Computed values

compound, symmetry, system, functional, result
Ru3Al2Sn, P-3m1, -, GGA-PBEsol, ΔE_f -0.46 eV/atom
rhombohedral Ga7NP3As3, "R3m, No. 160", -, PET-OMat-S (machine-learned potential), elastic constant C44 37.56 GPa; ν_H 0.263; Vickers hardness predicted by an empirical model 6.004 GPa; longitudinal sound speed in the polycrystalline material 5.141 km/s; polycrystalline shear wave velocity 2.914 km/s; θ_D^el 351.0 K
monoclinic ordered Hf0.5Ti0.25Zr0.25N, "P2/m, No. 10", in the unit cell of Hf2TiNbN4, GGA-PBEsol, D(E) averaged from about 0.2 eV below to about 0.2 eV above E_F 0.339 states/eV per atom
orthorhombic BiZnI, "Cmcm, No. 63", uniaxial strain ε = -1.6% along [001], r²SCAN+D3(BJ)-ATM, volume 35.9 Å^3/atom